Calculated properties

| compound | symmetry | system | functional | remark | result |
|---|---|---|---|---|---|
| low-density amorphous InGaZnO₄ (4.75 g/cm³) | - | In atom (neighbours O at 2.06, 2.11, 2.17, 2.19 and 2.25 Å; nearest metal Zn at 2.99 Å; 4.74 Å from the defect) at an O vacancy (charge +1; the missing O was bonded to 2 In and 1 Ga; nearest metals Ga at 1.8 Å, In at 2.3 Å, In at 2.6 Å, Zn at 2.7 Å and Ga at 3.1 Å) | LAK on r2SCAN geometries | not checked against measurements; a learned potential made the glass; the isotropic part lacks core polarization; this form is never the stable one in HSE06 | A_iso(¹¹⁵In) 67.0 MHz; ¹¹⁵In hyperfine coupling tensor principal component (smallest in magnitude) 64.9 MHz; ¹¹⁵In HFCC (intermediate-magnitude principal component) 65.1 MHz; principal ¹¹⁵In hyperfine coupling constant of greatest magnitude 71.0 MHz |
| amorphous indium gallium oxide with an atomic In:Ga ratio of 1:1 | - | In atom (neighbours O at 2.07, 2.08, 2.16 and 2.27 Å; H at 1.89 Å; nearest metal Ga at 2.95 Å; 1.89 Å from the defect) at interstitial H (charge -1; as H on metal; nearest metals In at 1.9 Å, In at 2.0 Å, Ga at 2.6 Å, In at 2.9 Å and Ga at 3.4 Å) | r²SCAN | not checked against measurements; a learned potential made the glass; usually not the lowest form at this charge; includes a lasting rearrangement of the glass; without the cell's charged background, about 0.2 eV higher per unit of positive charge; with the core hole its sign may differ | initial-state In 1s binding energy relative to the average for indium in the defect-free film 0.34 eV; initial-state indium 1s core-electron binding energy minus that of the same atom without the defect 0.01 eV |
| tantalum metal (Ta) | Im3̄m, No. 229 | hydrogen atoms inserted at random interstitial positions, 6.0 per 100 lattice sites, atoms at rest, averaged over directions | r2SCAN + Kubo-Greenwood on PBEsol geometries | not checked against measurements | ρ_0 4.2 μΩ cm; residual resistivity per unit defect concentration 0.70 μΩ cm per % of sites |
| gas-phase ion-pair formation e⁻ + NEt3 → CH3CH2N(CH2CH2)CH2CH3⁺ (rearranged) + H⁻ + e⁻ | - | parent molecule: triethylamine | PBE0-D3(BJ)//ωB97X-D3(BJ) | not checked against measurements | thermochemical threshold at 0 K 7.99 eV |
| SiO₂ (amorphous, Si-CH₃ surface density 4.1/nm²) | - | reaction MoCl5 → MoCl4(CH3)* + Cl* (in which the surface's Si-C bond parts, with what it took from the surface in brackets), 1.45 nm² cell | rev-vdW-DF2//r2SCAN+rVV10 | r2SCAN+rVV10 missed its lab check on barriers; may include the release of crowding strain; one patch of a glass that a learned potential made; the slab may have a lower form | activation energy E_a referenced to the adsorbed state 2.13 eV; transition-state energy relative to the separated reactants 1.66 eV |
| single Mo adatom at a close-packed step on Mo(110) with Ru in every other edge site | - | - | transition-state theory on r2SCAN+rVV10 | this method missed its lab check on barriers; the slab's magnetism may be an artefact; the added element's arrangement is assumed; the prefactor is assumed, and may be tenfold off | frequency per pathway of exchange descent at the step edge at 25 °C 3000 s⁻¹; frequency per pathway of exchange descent at the step edge at 100 °C 180000 s⁻¹; frequency per pathway of exchange descent at the step edge at 250 °C 1.9e+07 s⁻¹; frequency per pathway of exchange descent at the step edge at 400 °C 2.6e+08 s⁻¹ |
| conversion of [Pb(H₂O)₆]²⁺ to dissolved [Pb(C₆H₄O₂)(H₂O)₂] in water with uptake of one C₆H₄O₂²⁻ and loss of 4 H₂O | - | ligand, in any protonation state: catecholate | ωB97M-V/SMD//B3LYP-D4 with no outer waters | this method missed its lab check; the method's mean absolute error on like measurements is 8.1 log units | lg K for complex formation at 25 °C 30.4; ΔG°_rxn(25 °C) -173.6 kJ/mol |
| CH₃NHCHCH₂ on Rh(111) | - | - | r2SCAN+rVV10//rev-vdW-DF2 | the same calculation in rev-vdW-DF2 missed its lab check on binding energies; the slab's lower magnetic state isn't used | Gibbs free energy change on adsorption (harmonic) at 200 °C and 10 Pa -0.90 eV; Gibbs free energy change on adsorption (harmonic) at 300 °C and 10 Pa -0.62 eV; Gibbs free energy change on adsorption (harmonic) at 400 °C and 10 Pa -0.34 eV |
| bare W(110) | - | reaction Mo(NtBu)2(NMe2)2 → Mo(NtBu)(NMe2)2* + NtBu* (Mo(NtBu)2(NMe2)2 = bis(tert-butylimido)bis(dimethylamido)molybdenum) at a full inhibitor layer of pyridine (bound by pyridine → C5H4N* + ½ H2; 4.7 per nm²), 1.48 nm² cell, gas at 10 Pa | transition-state theory on rev-vdW-DF2//r2SCAN+rVV10 | not checked against measurements; a surface atom is drawn up, over an unknown barrier; from a constrained structure, not a true saddle; the final products' energy is unknown; with estimated vibrations | log10 of the site-normalised net rate (s⁻¹) at 150 °C, parallel reactions not considered -72.6; log10 of the site-normalised net rate (s⁻¹) at 250 °C, parallel reactions not considered -60.0; log10 of the site-normalised net rate (s⁻¹) at 350 °C, parallel reactions not considered -51.4 |
| gaseous VCl3(OEt) | - | name: trichloro(ethoxo)vanadium | ωB97X-D3(BJ) | - | maximum Cl-V-O angle 117 degrees |
| reaction Ir(C2H4)2Cp(g) + 37/2 O3(g) → Ir(s) + C2H4(g) + 7 CO2(g) + 37/2 O2(g) + 9/2 H2O(g) | - | - | ωB97M-V with measured sublimation enthalpies | this method missed its lab check | ΔH(298 K) of reaction -75.82 eV |
| tetragonal (P42/nmc) Hf0.5Zr0.5O2 with Y on 12.5% of the cation sites, Ce on 6.25% of the cation sites and compensating vacancies on 3.12% of the O sites | - | stress-free, one quasi-random Hf13Zr13Y4Ce2O62 cell | r²SCAN | the same calculation in r2SCAN+rVV10 missed its lab check; the polar phase is strongly distorted; a more distorted form of the stress-free polar phase is lower; the tetragonal cell is distorted, and is tetragonal only on average; nearer to cubic than to tetragonal | energy relative to the polar orthorhombic Pca2_1 phase -35.7 meV per formula unit |
| gas-phase reaction MoCl4(NCMe)2 + NH3 → MoCl3(NH2)(NCMe)2 + HCl | - | NCMe: acetonitrile | CCSD(T)//PBE0-D3(BJ) | not checked against measurements | molar enthalpy of reaction, Δ_rH_m, at 298 K 26.7 kJ/mol |
| the reaction SiI2N(C(CH3)(NCH(CH3)2))(CH(CH3)2)* → iPr-amd* + SiI2* on Ni/Si-terminated NiSi(111) | - | iPr-amd: N,N'-diisopropylacetamidinate | harmonic transition-state theory on optB88-vdW//rev-vdW-DF2 | the same calculation in rev-vdW-DF2 missed its lab check on barriers; the surface itself rearranges; a bond is so stretched that an adsorbate may be little more than its pieces; close to its periodic image, so may depend on the cell's size; further bonds break past the saddle | log10 k_b (s⁻¹ per site, unit coverages) at 300 °C 0.3 |
| *Mo(NH₃)(CO)₃ → *Mo(NH₃)(CO)₂ + *CO on β-Mo₂N(001) (Mo/N-terminated) | - | - | r2SCAN+rVV10//rev-vdW-DF2 | the same calculation in rev-vdW-DF2 missed its lab check; only an estimate, as no saddle converged | forward activation barrier from the adsorbed reactant 0.23 eV |
| Al7 B1 N8 | Cm, No. 8 | As interstitial defect (Asᵢ), an ordered alloy | r2SCAN with HSE06 band edges | a lower state may be missing; the host's gap may be too narrow | (-/2-) level relative to the valence band maximum 4.38 eV; (-/2-) level's depth below the conduction band minimum 0.71 eV |